Simulation summary

We ran HSE06 hybrid DFT on sodium calcium uranium telluride (Na2CaUTe4) (space group P2/m) and found that its calculated least direct gap is 1.86 eV.